| compound | symmetry | case | theory | remark | result | lab value |
|---|---|---|---|---|---|---|
| eldfellite (NaFeS2O8) | - | neutral Fe-on-S antisite (Fe_S), 36-atom host supercell, chemical potentials taken from the elemental phases | GAM | not the ground state; doubtful: it includes the strain energy of another functional's geometry | defect formation enthalpy ΔHf 4.50 eV | - |
| orthorhombic WMo3Se8 | Imm2 | neutral W-on-Mo antisite (W_Mo) (site 2 of 2), 24-atom host supercell, chemical potentials taken from the elemental phases | r2SCAN+rVV10 | - | defect formation enthalpy ΔHf 0.41 eV | - |
| orthorhombic Ni3V2O8 | Cmce | Ga substitutional on vanadium (Ga_V), 1/4 substitution | DFT-PBEsol | - | energy of substitution 3.53 eV | - |
| Mn3Ga | Pm-3m | - | WC | - | electronic DOS in a window of about ±0.4 eV centered on the Fermi energy 1.341 states/eV per atom; electron spin polarization in an energy window around EF 45.79 %; largest local spin magnetic moment μ_spin 1.409 Bohr magnetons | Mn3Ga (D0_22, I4/mmm): ordered moment 3.29 μB (for Mn, 2b site, total magnitude, tilted 21 deg from c-axis, neutron diffraction) |
| tetragonal LaCu2P2(100) surface | P4/nmm | film thickness 4.2 Å | DFT-HSE06 | doubtful: it includes the strain energy of another functional's geometry | surface energy σ 0.87 J/m^2 | - |
| triclinic Ga4Al2PAs5 | P1 | neutral Al vacancy defect (Vac_Al) (site 1 of 2), 24 atoms per supercell | DFT-r2SCAN | - | calculated largest gap near EF 1.053 eV; calculated gap between the highest occupied and lowest unoccupied levels 0.000 eV | - |
| Au6Cu5In | - | slab cut parallel to the (001) plane, roughly 13 Å in thickness, a {110} face of the cubic parent, outermost gold substituted with platinum | DFT-r2SCAN | - | calculated Eg 0.00 eV | - |
| orthorhombic Ca2Pt3CuAl4 | C222 | Cd substitutional on Al (Cd_Al) (site 1 of 3), 1/12 substitution | DFT-r2SCAN | - | energy of substitution 1.17 eV | - |
| monoclinic Cd2HgSeTe2 | C2 | neutral Hg-on-Te antisite (Hg_Te), 24-atom host supercell, chemical potentials taken from the elemental phases | DFT-PBEsol | - | defect formation enthalpy ΔHf 1.35 eV | - |
| orthorhombic TiV2Mn | Immm | neutral Mn vacancy defect (Va_Mn), 36 atoms per supercell | DFT-r2SCAN | - | average outward displacement of the defect's nearest neighbors -0.061 Å; maximum host-atom displacement Δr_max 0.078 Å | - |
| tetragonal Au5InGe | P4/mmm | neutral In vacancy defect (Vac_In), 28-atom host supercell, chemical potentials taken from the elemental phases | DFT (LDA) | doubtful: it includes the strain energy of another functional's geometry | defect formation enthalpy ΔHf 2.01 eV | - |
| rhombohedral GeSe | R-3m | two-dimensional (2D) nanosheet, number of layers: 4 | rVV10 | doubtful: the gap is so narrow that the bands may be inverted | hole effective mass mh* harmonically averaged over directions 0.460 m_e | - |
| trigonal AgZn7Ga4 | P-3m1 | Li substitutional on Ag (Li_Ag), 1/4 substitution | DFT-PBEsol | - | energy of substitution -0.40 eV | - |
| triclinic YAsS4 | P-1 | two-dimensional (2D) nanosheet, 1-layer-thick film | r2SCAN+D3(BJ) | - | formation energy per atom -1.04 eV atom⁻¹ | - |
| Co3Ge4 | C2/m | - | DFT-HSE06 | - | electronic DOS in a window of about ±0.4 eV centered on the Fermi energy 0.470 states/eV per atom | - |
| tetragonal LaTiAlGe2 | I-4m2 | - | r2SCAN+SOC | doubtful: it includes the strain energy of another functional's geometry | formation energy per atom -0.68 eV atom⁻¹ | - |
| orthorhombic Sr2PdO3(001) surface | Immm | film thickness 12.7 Å | DFT-PBEsol | - | calculated Eg 0.27 eV | - |
| tetragonal MgY2Sc(110) surface | P4mm | film thickness 7.4 Å | PET-OMat-S (machine-learned potential) | - | surface energy σ 0.85 J/m^2 | - |
| YAuO2 | R-3m | - | DFT-PBEsol | - | formation energy per atom -2.27 eV atom⁻¹ | - |
| trigonal KNaTeBr6(11-20) surface | P312 | film thickness 7.3 Å | DFT-HSE06 | doubtful: it includes the strain energy of another functional's geometry | surface energy σ 0.14 J/m^2 | - |
| orthorhombic Ba2HgS3 | Pnma | O substitutional on S (O_S) (site 1 of 3), 1/24 substitution | DFT-HSE06 | - | lattice parameter a 9.001 Å; b-axis length 4.323 Å; lattice parameter c 17.32 Å; mean distance between the dopant and its 2 nearest neighbours 2.317 Å; per-atom volume change ΔV/V0 -0.935 % | - |
| monoclinic ScBi2S4Cl(010) surface | C2/m | film thickness 3.9 Å | r2SCAN+D3(BJ)-ATM | - | valence band maximum below the vacuum level 6.84 eV | - |
| tetragonal Ta3PdPt2 | P4/mmm | - | PET-MAD-S 1.6 (machine-learned potential) | - | incompressibility 226 GPa | - |
| LaPd6Te2 | I4mm | - | DFT-PBEsol | - | elastic tensor component C33 151.2 GPa; elastic tensor component C44 18.46 GPa; Poisson's ratio (Voigt–Reuss–Hill average) 0.390; polycrystalline longitudinal elastic wave velocity vl 3.753 km s⁻¹; polycrystalline shear wave velocity 1.595 km s⁻¹; θD from elastic constants 198.8 K | - |
| rhombohedral Li2PbGeCl6 | R3 | neutral Ge-on-Cl antisite (Ge_Cl) (site 2 of 2), 40-atom host supercell, chemical potentials taken from the elemental phases | DFT-PBEsol | - | defect formation enthalpy ΔHf 4.29 eV | - |
| Mo2SSe2Te | - | Cl substituting for S in a sheet, 1 in 6 | r2SCAN+D3(BJ)-ATM | - | calculated largest gap near EF 1.329 eV; calculated gap between the highest occupied and lowest unoccupied levels 0.000 eV | - |
| trigonal Sc3GaCN | P-3m1 | Ge substitutional on Ga (Ge_Ga), 1/6 substitution | DFT-r2SCAN | - | lattice parameter a 3.245 Å; mean distance between the dopant and its 12 nearest neighbours 3.132 Å | - |
| monoclinic As2O3 | C2 | two-dimensional (2D) nanosheet, 1-layer-thick film | rVV10 | - | valence band maximum below the vacuum level 6.17 eV | - |
| tetragonal AgInGeO4 | I-4 | neutral O self-interstitial (O_i), 28 atoms per supercell | SOGGA11 | doubtful: the moment doesn't fit the electron count, so bands are partly filled on this k-mesh | total magnetization of the cell 0.650 Bohr magnetons; largest local spin magnetic moment μ_spin 0.163 Bohr magnetons | - |
| tetragonal BaCuSn | P4/nmm | - | DFT-PBEsol | - | formation energy per atom -0.41 eV atom⁻¹ | - |
| rhombohedral BaPdAg2(10-10) surface | R-3m | film thickness 8.0 Å | rev-vdW-DF2 | doubtful: the cells may differ in a second way, such as a distortion that only some of them made, so their differences needn't come from the stated change | workfunction 3.85 eV | - |
| InBP2 | P3m1 | (11-20) surface, 5.4 Å film | DFT-HSE06 | doubtful: it includes the strain energy of another functional's geometry | surface energy σ 0.16 J/m^2 | - |